Q: What does r2SCAN+rVV10 give for KNbS$_{2}$ in P6$_{3}$/mmc?
A: The calculated Kane energy E$_{P}$ of the lowest direct interband transition is 3.00 eV.